- cubic Mn2CoSi (#216): r2SCAN meta-GGA net spin moment 2.1 Bohr magnetons per atom
- NaNbS2 (P-6m2), -3% biaxial strain in the (0001) plane, other dimensions held: LDA+SOC electron effective mass m* 0.45 mₑ